First-principles data

PdRuSc6 (No. 139)
functional: r2SCAN
electric field gradient (EFG) Vzz at ruthenium nuclei: -4.32 ×10²¹ V/m²
(Vxx − Vyy)/Vzz at the Ru site: 0.00
magnitude of the Ru quadrupole coupling constant: 48.0 MHz
highest nuclear quadrupole resonance frequency of ruthenium: 14.4 MHz
electric field gradient (EFG) Vzz at palladium nuclei: 2.87 ×10²¹ V/m²
(Vxx − Vyy)/Vzz at the Pd site: 0.00

CaAl2Se2S2 (Cccm)
functional: r2SCAN
electric field gradient (EFG) Vzz at calcium nuclei: 1.16 ×10²¹ V/m²
(Vxx − Vyy)/Vzz at the Ca site: 0.41
magnitude of the Ca quadrupole coupling constant: 1.15 MHz
highest nuclear quadrupole resonance frequency of calcium: 0.242 MHz
electric field gradient (EFG) Vzz at aluminum nuclei: -1.26 ×10²¹ V/m²
(Vxx − Vyy)/Vzz at the Al site: 0.26

NiPd14Zn (Amm2)
functional: r2SCAN
electric field gradient (EFG) Vzz at nickel nuclei: -3.00 ×10²¹ V/m²
(Vxx − Vyy)/Vzz at the Ni site: 0.07
magnitude of the Ni quadrupole coupling constant: 11.8 MHz
highest nuclear quadrupole resonance frequency of nickel: 5.89 MHz
electric field gradient (EFG) Vzz at zinc nuclei: -1.74 ×10²¹ V/m²
(Vxx − Vyy)/Vzz at the Zn site: 0.49

AgScGe (No. 187)
functional: r2SCAN
electric field gradient (EFG) Vzz at silver nuclei: -2.17 ×10²¹ V/m²
(Vxx − Vyy)/Vzz at the Ag site: 0.00
electric field gradient (EFG) Vzz at germanium nuclei: 12.0 ×10²¹ V/m²
(Vxx − Vyy)/Vzz at the Ge site: 0.00
magnitude of the Ge quadrupole coupling constant: 57.1 MHz
highest nuclear quadrupole resonance frequency of germanium: 9.51 MHz

CoHfYAs2 (No. 186)
functional: r2SCAN
electric field gradient (EFG) Vzz at yttrium nuclei: -0.89 ×10²¹ V/m²
(Vxx − Vyy)/Vzz at the Y site: 0.00
electric field gradient (EFG) Vzz at hafnium nuclei: 6.79 ×10²¹ V/m²
(Vxx − Vyy)/Vzz at the Hf site: 0.00
magnitude of the Hf quadrupole coupling constant: 553 MHz
highest nuclear quadrupole resonance frequency of hafnium: 119 MHz

IrW (No. 123)
functional: r2SCAN
electric field gradient (EFG) Vzz at tungsten nuclei: 6.03 ×10²¹ V/m²
(Vxx − Vyy)/Vzz at the W site: 0.00

CsTlGeI4 (I4mm)
functional: r²SCAN+rVV10
electric field gradient (EFG) Vzz at cesium nuclei: -0.56 ×10²¹ V/m²
(Vxx − Vyy)/Vzz at the Cs site: 0.00
magnitude of the Cs quadrupole coupling constant: 0.047 MHz
highest nuclear quadrupole resonance frequency of cesium: 0.010 MHz
electric field gradient (EFG) Vzz at thallium nuclei: -14.3 ×10²¹ V/m²
(Vxx − Vyy)/Vzz at the Tl site: 0.00

RuCs2Cl5F (No. 107)
functional: r²SCAN+rVV10
electric field gradient (EFG) Vzz at cesium nuclei: -3.48 ×10²¹ V/m²
(Vxx − Vyy)/Vzz at the Cs site: 0.98
magnitude of the Cs quadrupole coupling constant: 0.289 MHz
highest nuclear quadrupole resonance frequency of cesium: 0.055 MHz
electric field gradient (EFG) Vzz at ruthenium nuclei: 18.3 ×10²¹ V/m²
(Vxx − Vyy)/Vzz at the Ru site: 0.00